Calculated properties

an O vacancy near the interface of amorphous ZrO2 on amorphous Al2O3, 3.2 Å into the amorphous ZrO2 from interface 1, at a site bonded to 3 Zr / DFT-HSE06 (remark: one site in one model; a metastable level; the glass itself may hold the carrier; this method missed its lab check) / (+1/0) charge transition level above the VBM of amorphous ZrO2: 4.34 eV / (+1/0) charge transition level below the CBM of amorphous ZrO2: 0.72 eV / (+1/0) charge transition level above the VBM of amorphous Al2O3: 4.38 eV / (+1/0) charge transition level below the CBM of amorphous Al2O3: 1.06 eV
near-interfacial V_O in an amorphous ZrO2/SiO2 bilayer, both layers amorphous, distance to interface 2 = 0.6 Å, in a-ZrO2, nearest neighbors 1 × Si, 2 × Zr / DFT-HSE06 (remark: one site in one model; one charge is only metastable; the defect moves or rebonds away from this site; a nearby site is lower; a lower state of another sort isn't counted; a lower structure may be missing; this method missed its lab check) / (+2/+1) charge transition level above the VBM of amorphous ZrO2: 6.16 eV / (+2/+1) charge transition level below the CBM of amorphous ZrO2: -1.10 eV / (+2/+1) charge transition level above the VBM of amorphous SiO2: 6.63 eV / (+2/+1) charge transition level below the CBM of amorphous SiO2: 0.84 eV